formula, symmetry, system, functional, remark, result
trinickel silicide, Pm-3m, "single Si self-diffusion hop by the vacancy mechanism, 3.46 Å jump with fractional vector 1, 0, 0", PBEsol, not checked against measurements; not relaxed in its magnetic state, forward hop barrier 3.06 eV
TiO₂ with a rutile-type crystal structure, -, "(111) film at +1% biaxial strain, space group C2/c, the ideal rutile cell's axes a ≤ b", r2SCAN+rVV10, not checked against measurements; its symmetry isn't settled; undoped rutile TiO2 comes out much too soft, polarization P from ionic displacements and formal charges 0.0 μC/cm²
gaseous In(CH2SiMe3)Cl2, -, name: dichloro(trimethylsilylmethyl)indium, B2GP-PLYP-D3(BJ)//ωB97X-D3(BJ), not checked against measurements, vertical ionization potential 9.90 eV; ionization energy (adiabatic) 9.16 eV; EA (vertical) 0.20 eV; EA_adiab 1.69 eV; vertical detachment energy (VDE) of the anion 2.63 eV
amorphous InGaZnO_x (In/Ga/Zn molar ratio 2/1/1), -, "O atom (bonded to 3 In and 1 Zn; to 2 In and 1 Zn without the defect; 2.76 Å from the defect) at an O vacancy (charge 0; the missing O was bonded to 2 In and 2 Zn; nearest metals In at 1.3 Å, In at 1.8 Å, Zn at 2.3 Å, Zn at 2.7 Å and Ga at 3.5 Å)", r2SCAN, not checked against measurements; a learned potential made the glass; includes a lasting rearrangement of the glass; with the core hole its sign may differ, "O 1s binding energy shift in the initial-state approximation, relative to the O mean in the pristine film 0.28 eV; initial-state O 1s core-level shift (CLS) from the same atom's binding energy in the pristine structure 0.47 eV"
Ge in place of one Si atom 0.5 Å below the Si-terminated tetragonal MoSi2(112) surface, -, -, BEEF-vdW on rescaled rev-vdW-DF2 geometries, the same calculation in rev-vdW-DF2 missed its lab check on pure metals, reaction energy ΔE for host + Ge(s) → Ge-substituted host + Si(s) 0.05 eV; E_segr from a like site at 4.4 Å depth to this site (negative if exothermic) -0.64 eV
monoclinic ZrO2, P21/c, "Ti migration by the vacancy mechanism, path: the lowest for long-range travel along one line, on Zr's site, paired with a vacancy of Zr, charge -4", HSE06, a rival form or path lies close; not checked against measurements, "lowest principal value of the elastic dipole difference, saddle point minus orientation-averaged ground state (positive = expansive) -4.4 eV; intermediate principal value of the saddle-point elastic dipole tensor relative to the orientation-averaged ground state (positive = expansive) 5.4 eV; largest eigenvalue of ΔPij = Pij(saddle) − ⟨Pij(ground state)⟩ averaged over orientations (positive for lattice expansion) 11.2 eV"
CuAl, C2/m, "Ni on Cu's site, the 4i Cu site whose nearest neighbor is Al at 2.38 Å, cell with β = 125°", r2SCAN, -, "defect relaxation volume (240-site supercell) -2.2 Å³; minimum interatomic distance between the defect atom and Al 2.33 Å; Q_Bader(Ni), defect atom -2.46 e"
gas-phase electron-impact dissociative ionization e + SiH₂FBr → SiHFBr⁺ + H + 2e, -, -, ωB97M-V//ωB97X-D3(BJ), not checked against measurements, reaction threshold energy from thermochemistry at 0 K 11.77 eV
LiPtGa2, Fm-3m, r2SCAN structure, r2SCAN + SOC, -, areal ballistic conductance for transport normal to the (001) plane 0.623 ×10¹⁵ S/m²; areal ballistic conductance for transport normal to the (110) plane 0.626 ×10¹⁵ S/m²; areal ballistic conductance for transport normal to the (111) plane 0.660 ×10¹⁵ S/m²
dissociation of adsorbed Al(CH₃)I into adsorbed Al(CH₃) and I on Mo(110), -, -, harmonic transition-state theory on optB88-vdW//rev-vdW-DF2, the same calculation in rev-vdW-DF2 missed its lab check on barriers; an earlier saddle may be higher, "log10 of the reverse rate coefficient in s⁻¹ per surface site at 300 °C, for unit coverages of the reacting species 10.0"
rutile TiO2, -, "(101) film strained 25% of the way to the lattice of WO2, space group P1, the ideal rutile cell's axes", PBEsol on r2SCAN+rVV10 geometries, not checked against measurements; its symmetry isn't settled, "mean Z*aa(Ti) 6.01 e; mean Born effective charge Z*bb of Ti 6.14 e; avg. Ti Born effective charge (BEC, cc component) 7.64 e; mean Z*aa(O) -3.00 e; mean Born effective charge Z*bb of O -3.07 e; avg. O Born effective charge (BEC, cc component) -3.82 e"
gaseous SnOI2, -, name: diiodooxotin, B2GP-PLYP-D3(BJ)//ωB97X-D3(BJ), not checked against measurements, vertical ionization potential 9.60 eV; ionization energy (adiabatic) 9.19 eV; EA_adiab 2.70 eV
the aqueous oxidation of the Si-Si bond of SiH(OH)2-SiH3 (a cluster model of silicon) by H2O2, -, "3 further explicit waters, etchant at 1 mol/L, multistep oxidation", LC-ωPBE-D3(BJ)/SMD//B3LYP-D4, this method missed its lab check, "overall free-energy barrier ΔG‡ (25 °C, largest climb from the reactants or any earlier minimum) 120.4 kJ mol⁻¹; log₁₀(k_TST/s⁻¹) per bond (25 °C, [etchant] = 1 M) -8.3"
5-atom palladium nucleus on the clean monoclinic HfO₂(-111) surface, -, "lowest form found, unreacted with the surface", rev-vdW-DF2, the same calculation in r2SCAN+rVV10 missed its lab check, "Eb/n relative to isolated adatoms (positive = attractive) 0.69 eV; dissociation energy for loss of one atom as an isolated adatom 1.08 eV; E_f/atom, referenced to the bulk metal 1.28 eV; per-atom atomization energy of the supported cluster, to free atoms and the bare surface 2.74 eV; fragmentation energy into adsorbed clusters of 3 and 2 atoms 2.20 eV"
diamond cubic Si, Fd-3m, "C on Si's site next to interstitial N, charge 0, C1 symmetry, local vibrational mode: the highest of 5", PBEsol at r2SCAN's lattice, -, harmonic wavenumber for a supercell of 64 lattice sites with single-k-point sampling 843 cm-1
"(Y, Ga)-codoped ZrO₂ in the antipolar Pbca structure (6.25% and 6.25% cation substitution, respectively, with compensating vacancies at 3.12% of O sites)", -, "stress-free, one quasi-random Zr28Y2Ga2O62 cell", r2SCAN+rVV10, -, average Bader charge per Y atom 2.25 e; average Bader charge per Zr atom 2.68 e; average Bader charge per Ga atom 2.02 e; average Bader charge per O atom -1.35 e
"α-Al₂O₃ (surface orientation (0001), no adsorbates)", -, "ordered monolayer of the phosphonic acid C6H6F9O3P (R-PO(OH)2 → RPO3H* + H*, R = 1H,1H,2H,2H-perfluorohexyl, H* on a surface anion), 3.41 molecules per nm², 2 per cell", rev-vdW-DF2, "this kind of calculation missed its lab check; such tilts were far too large; protons moved, so the layer isn't quite the equation's product; includes a rearrangement of the surface", average chain tilt angle with respect to the surface normal 41 deg
gas-phase reaction Hf(CH3)2Cp2 + SiF(OH)(OSiH3)2 → Hf(OSiF(OSiH3)2)(CH3)Cp2 + CH4, -, second reactant: a molecular model of a silanol beside a fluoride; surface modeled: silica, PW6B95-D3(BJ)//ωB97X-D3(BJ), not checked against measurements, ΔHr(T = 298 K) -214.2 kJ mol⁻¹
third intermediate in the aqueous cleavage of the Zr-O bond of Zr(OH)3-OSi(OH)3 (a cluster model of a silicate of Zr) by H2O2 (keeping its O-O bond), -, "3 further explicit waters, etchant at 1 mol/L, a path on which the metal first binds the new group; at this point: with the bond whole and a new group other than water on the metal", ωB97M-V/SMD//B3LYP-D4, -, WBI of the Zr–O bond to the leaving group 0.19; charge of the central Zr in Knizia's intrinsic atomic orbital scheme 1.71 e; IAO charge on the leaving O -0.88 e
clean Cu(111), -, "reaction AlMe3 → C3H8Al* + H* (by C-H scission; AlMe3 = trimethylaluminium) at a full inhibitor layer of butanethiol (bound by BuSH → C4H9S* + ½ H2; 6.1 per nm²), less one molecule per cell,, 1.48 nm² cell", optB88-vdW//r2SCAN+rVV10, not checked against measurements; an unconfirmed saddle, "apparent activation energy relative to the separated reactants 0.77 eV; ΔE‡ (from the adsorbed state) 1.35 eV; shift of the transition-state energy by the inhibitor, inhibited less uninhibited surface, each at its best site 0.35 eV"
"bare NiSi(010), in the setting Pnma, whose b is the shortest axis", -, "surface Ni atom (bonded to 4 Si, and to Br of the adsorbate; 0.2 Å above the adsorbate-free surface's top heavy atom) beside intact adsorbed SiBr4, coverage 0.89 per nm²", PBEsol ΔSCF on r2SCAN+rVV10 geometries, "its lab check passed, but had no case like this; the thin slab distorts; the surface is metastable, as it has a lower form; its calibration, in a metal, may not carry over; at best metastable, as a reacted form is lower", "Ni 2p3/2 BE (vs. EF, one-point calibration to experiment) 852.87 eV"
Si(nPr)(OMe)3 adsorbed on β-Si3N4(0001) with 6.0 F and 6.0 NH per nm², -, "coverage 0.67 per nm², intact", r2SCAN+rVV10, -, Bader net charge on the adsorbed molecule or its fragments 0.05 e; vacuum level shift ΔE_vac due to adsorption -0.37 eV
gas-phase electron-impact dissociative ionization e + C₆HF₅ → C₆F₅⁺ + H + 2e, -, parent molecule: pentafluorobenzene, B2GP-PLYP-D3(BJ)//ωB97X-D3(BJ), this method's mean absolute error is over its lab check's limit; a ground state's spin is unsure, reaction threshold energy from thermochemistry at 0 K 14.76 eV
amorphous InGaZnO_x (In/Ga/Zn molar ratio 5/1/6), -, "O atom (bonded to 1 In and 3 Zn; 3.63 Å from the defect) at an O vacancy (charge +2; the missing O was bonded to 2 In and 2 Zn; nearest metals In at 2.5 Å, Zn at 2.6 Å, Zn at 2.6 Å, Zn at 2.6 Å and In at 2.7 Å)", LAK on r2SCAN geometries, such values missed their lab check; a learned potential made the glass, oxygen-17 quadrupolar coupling C_Q -2.73 MHz
polar o-Hf₀.₅Zr₀.₅O₂ co-doped on the cation sublattice with Y (3.12%) and Ta (3.12%), -, "stress-free, one quasi-random Hf15Zr15YTaO64 cell, uniform polarization reversal with oxygen crossing the cation planes, through Pbcm", r2SCAN, not checked against measurements, "polarization switching barrier 160.6 meV per formula unit; energy of the switched state relative to the initial state, with the dopant sites unchanged 0.8 meV per formula unit; ferroelectric polarization Ps along c, half of the total reversal 2P_s 68.8 μC/cm²"
"amorphous MoO₃ with an OH density of 4.1 nm⁻², as a model of native Mo oxide", -, "tetrakis(dimethylamido)hafnium adsorbed on a full inhibitor layer of (dimethylamino)trimethylsilane (bound by SiMe3(NMe2) + H* → SiC3H9* + C2H7N; 2.7 per nm²), less one molecule per cell,, 1.46 nm² cell", r2SCAN+rVV10, not checked against measurements; one patch of a glass that a learned potential made, "molecular adsorption energy, E(surface + molecule) − E(surface) − E(molecule) -1.55 eV"
amorphous gallium-zinc oxide (5:1 Ga:Zn), -, "Ga atom (neighbours O at 1.84, 1.87 and 1.92 Å; nearest metal Ga at 2.98 Å; 1.61 Å from the defect) with the most spin in its sphere at an O vacancy (charge +1; the missing O was bonded to 2 Ga and 1 Zn; nearest metals Ga at 1.6 Å, Zn at 2.0 Å, Ga at 2.5 Å, Ga at 2.8 Å and Ga at 3.2 Å)", LAK on r2SCAN geometries, not checked against measurements; a learned potential made the glass; the isotropic part lacks core polarization; this form is never the stable one in HSE06, isotropic average Tr(A)/3 of the ⁶⁹Ga hyperfine tensor 3075 MHz; smallest-magnitude principal value of the ⁶⁹Ga hyperfine tensor 2992 MHz; principal ⁶⁹Ga HFCC (middle in magnitude) 2994 MHz; principal ⁶⁹Ga HFCC (largest in magnitude) 3241 MHz
reaction AlCpCl2* → AlCl2* + (Cp)* on Al-terminated Al3Ta(110), -, -, rev-vdW-DF2, the saddle has no imaginary mode on a rigid slab, d(Al–C) at the transition state for the bond being cleaved 2.29 Å; net charge on the adsorbate at the saddle point (Bader partitioning) -1.08 e; ZPE correction to the forward barrier -0.04 eV
protolytic elimination of HCl from CuCl + N₂H₄ to form Cu(NH₂NH) in the gas phase, -, -, CCSD(T)//ωB97X-D3(BJ), the same calculation in ωB97M-V missed its lab check on transition metals' reaction enthalpies, ΔHr(T = 298 K) 139.2 kJ mol⁻¹
BN, F-43m, "vacancy of B next to a vacancy of N, in its lowest form at each charge", HSE06, not checked against measurements, "relaxation volume (charge state -2, electron reservoir at the VBM) -0.2 Å³; relaxation volume at charge -2, Fermi level at the bottom of the conduction band -1.3 Å³; strain derivative of the defect formation energy, dE_f/dε, for biaxial tension in the (001) plane, q = -2, EF at the VBM 9 meV/%; rate of change of the formation energy with uniaxial-stress tensile strain along [110], q = -2, Fermi energy at the valence band edge, lowest value over orientations 0 meV/%; max ∂E_form/∂ε for [110] uniaxial stress, tension positive, maximum taken over orientations, charge state q = -2, εF = VBM 9 meV/%"
reaction Rh(CO)* → Rh* + CO* on Si-terminated MnP-type RhSi(011) (axes b < a < c), -, -, RPBE//rev-vdW-DF2, this method puts whole depositions too far uphill, "reaction energy relative to isolated adsorbed species, without coadsorbate interactions 0.93 eV"
gas-phase dissociative electron attachment e⁻ + Ge(OH)(acac) → Ge(OH)⁻ + acac, -, acac: acetylacetonato, r2SCAN-D4//ωB97X-D3(BJ), not checked against measurements, reaction threshold energy from thermochemistry at 0 K 3.30 eV